{"compound": "α-cristobalite SiO2(101) with 4.9 single silanols per nm²", "system": "surface O atom (bonded to Si, and to Si of the adsorbate; 0.1 Å above the adsorbate-free surface's top heavy atom) beside the adsorbed product of the step O-SiH(NMe2)2* + H2O → O-SiH(NMe2)(OH)* + HNMe2 (earlier: SiH(NMe2)3 binds at O-H and loses NMe2 as HNMe2), coverage 0.61 per nm²", "method": "r2SCAN ΔSCF on r2SCAN+rVV10 geometries", "remark": "its lab check passed, but had no case like this; the product may have lower forms", "oxygen 1s ionisation energy referred to the adsorbate-free surface's vacuum level after calibration against a single measured line [eV]": 537.82, "O 1s chemical shift referenced to the substrate's own O 1s line [eV]": -0.15, "initial-state component of the O 1s binding energy shift with respect to the substrate line [eV]": -0.20, "O 1s core-level shift from the substrate line (final-state part only) [eV]": 0.05}
{"compound": "CHNCH(a) → HCN(a) + CH(a), IrAl(110), Al/Ir termination", "method": "rev-vdW-DF2", "breaking C-N bond distance at the TS [Å]": 2.05, "magnitude of the TS imaginary frequency with the slab atoms held fixed [cm-1]": 295, "net adsorbate charge at the transition state from Bader analysis [e]": -1.07, "ΔE_ZPE‡ for the forward reaction [eV]": -0.11}
{"compound": "aqueous conversion of [CuBr(H2O)4]⁺ (square pyramidal, doublet) to [CuBr(H2O)5]⁺ (octahedral, doublet)", "system": "balanced with H2O(l)", "method": "LC-ωPBE-D3(BJ)/SMD//B3LYP-D4 with no outer waters", "remark": "not checked against measurements", "Gibbs energy change under standard-state conditions at 25 °C [kJ/mol]": 10.2}
{"compound": "bare Co(0001)", "system": "reaction Ru(EtCp)2 → C14H17Ru* + H* (by C-H scission; Ru(EtCp)2 = bis(ethylcyclopentadienyl)ruthenium) at a full inhibitor layer of (dimethylamino)trimethylsilane (bound by SiMe3(NMe2) → SiC5H14N* + ½ H2; 2.0 per nm²), less one molecule per cell,, 1.47 nm² cell", "method": "r2SCAN+rVV10", "q_Bader of the reacting C atom at the transition state [e]": -0.28, "q_Bader of the reacting H atom at the transition state [e]": -0.04}
{"compound": "Ta(NtBu)(NEt2)3 adsorbed on amorphous Al2O3 with 7.2 F per nm²", "system": "coverage 0.45 per nm², intact", "method": "rev-vdW-DF2//r2SCAN+rVV10", "remark": "not checked against measurements; one small patch, and a learned potential made the glass; the surface is metastable, as it has a lower form; a bond of the surface opens", "adsorption energy (negative if bound) [eV]": -1.94}
{"compound": "Al3Ni", "space_group": "Pnma, #62", "system": "J ⟂ [001] within the (010) surface plane, single crystal, Fuchs-Sondheimer-type diffuse surfaces with p = 0", "method": "r2SCAN + a Boltzmann size-effect model", "remark": "not checked against measurements; its bulk resistivity comes from a calculation that missed its lab check", "ρ(295 K) of a square wire, w = h = 5 nm [uOhm cm]": 52.2, "ρ(295 K) of a square wire, w = h = 10 nm [uOhm cm]": 32.7, "ρ(295 K) of a square wire, w = h = 20 nm [uOhm cm]": 23.0}
{"compound": "the reaction Al(CH3)2F* → Al(CH3)2* + F* on Al-terminated RuAl(100)", "method": "harmonic transition-state theory on optB88-vdW//rev-vdW-DF2", "remark": "the same calculation in rev-vdW-DF2 missed its lab check on barriers", "log10 of the forward rate coefficient in s⁻¹ at 200 °C": 3.1, "log10 of the forward rate coefficient in s⁻¹ at 300 °C": 4.9, "log10 of the forward rate coefficient in s⁻¹ at 400 °C": 6.2, "log10(k_rev/s⁻¹) at 300 °C, per site at unit coverages": 10.6, "log10 of the reactive uptake coefficient per gas-surface collision at T = 300 °C": 0.0}
{"compound": "4H-carborundum", "system": "F–vacancy defect pair (F_{i}–v_{Si}), 4H polytype, charge 0, spin 3/2, on the hexagonal site of Si, about Cs symmetry, nucleus: Si with 4 C at 1.84 to 1.89 Å, 1.84 Å from the atom with the most spin, mean of 5 alike", "method": "r2SCAN on HSE06 geometries", "remark": "a state with opposed spins is lower; not HSE06's ground state", "site spin magnetisation (Voronoi-cell integration) [electrons]": 0.006}
{"compound": "low-density amorphous InGaZnO4 (4.75 g/cm³)", "system": "Ga atom (with a share of the trapped electrons; neighbours O at 1.85, 1.87 and 1.92 Å; nearest metal In at 2.78 Å; 1.47 Å from the defect) at an O vacancy (charge 0; the missing O was bonded to 1 In, 1 Ga and 1 Zn; nearest metals Ga at 1.5 Å, In at 1.9 Å, Zn at 2.2 Å, Ga at 3.3 Å and Ga at 3.4 Å)", "method": "r2SCAN ΔSCF", "remark": "not checked against measurements; a learned potential made the glass", "Ga 2p core-level binding energy shift relative to the Ga average in the defect-free film [eV]": -0.81}
{"compound": "SiH3* dissociation to SiH2* + H* at the (111) surface of molybdenum", "method": "harmonic transition-state theory on RPBE//rev-vdW-DF2", "log10 of the forward rate coefficient in s⁻¹ at 200 °C": 10.7, "log10 of the forward rate coefficient in s⁻¹ at 300 °C": 11.2, "log10 of the forward rate coefficient in s⁻¹ at 400 °C": 11.5, "log10(k_rev/s⁻¹) at 300 °C, per site at unit coverages": 8.5}
{"compound": "cadmium-doped Hf0.5Zr0.5O2 in the polar Pca2_1 phase, Cd on 6.25% of cation sites with compensating V_O on 3.12% of O sites", "system": "unstressed, one Hf15Zr15Cd2O62 SQS, uniform polarization inversion, SA-type oxygen displacement across the cation planes, Pbcm structure on the path", "method": "DFT-r2SCAN", "remark": "not checked against measurements", "ΔEsw (switching barrier) [meV per formula unit]": 152.1, "total energy change on polarization reversal with the dopant configuration frozen [meV per formula unit]": 1.5, "spontaneous polarization Ps (half the switched charge along c) [μC/cm2]": 63.9}
{"compound": "CNC(CH3)(O)NC* dissociation to CNC(CH3)NC* + O* at the (111) surface of nickel", "method": "RPBE//rev-vdW-DF2", "activation energy from the adsorbed reactant [eV]": 0.39}
{"compound": "CH2N* dissociation to HCN* + H* at the (10-15) surface of ruthenium", "method": "harmonic transition-state theory on RPBE//rev-vdW-DF2", "log10 of the forward rate coefficient in s⁻¹ at 200 °C": 11.0, "log10 of the forward rate coefficient in s⁻¹ at 300 °C": 11.4, "log10 of the forward rate coefficient in s⁻¹ at 400 °C": 11.7, "log10(k_rev/s⁻¹) at 300 °C, per site at unit coverages": 6.1}
{"compound": "tetragonal ZrO2 (P42/nmc) whose O sites are 3.12% vacant, uncompensated", "system": "lattice-matched to the (111) plane of the polar phase at -2% biaxial strain, in its own lowest-energy orientation, Zr32O62 supercell", "method": "r2SCAN+rVV10", "volume per cation [Å3]": 33.36, "average in-plane stress (positive = tensile, negative = compressive) [GPa]": -2.4}
{"compound": "zinc-blende GaAs", "space_group": "F-43m", "system": "O on As's site next to a vacancy of Ga, charge -1, spin 1/2, about Cs symmetry", "method": "r2SCAN on HSE06 geometries", "N↑ − N↓ summed over all As atoms [electrons]": 0.84, "N↑ − N↓ summed over all Ga atoms [electrons]": 0.15, "N↑ − N↓ summed over all O atoms [electrons]": 0.00}
{"compound": "isolated Ga⁰–Au⁰ atom pair", "system": "head-on impact, CM-frame energies, lowest electronic state obtained", "method": "scalar-relativistic LDA", "remark": "not checked against measurements", "minimum internuclear distance at a collision energy of 1 eV [Å]": 1.763, "minimum internuclear distance at a collision energy of 3 eV [Å]": 1.703, "minimum internuclear distance at a collision energy of 10 eV [Å]": 1.569, "minimum internuclear distance at a collision energy of 30 eV [Å]": 1.383, "minimum internuclear distance at a collision energy of 100 eV [Å]": 1.141, "minimum internuclear distance at a collision energy of 300 eV [Å]": 0.905}